DFT results

Formula & Method & Energy relative to the initial configuration [eV] \\
\hline
Si: the Si(001) surface with 1 B, 1 P and 1 H added, and 1 Si removed, structure 84df16 & r2SCAN meta-GGA & -1.53 \\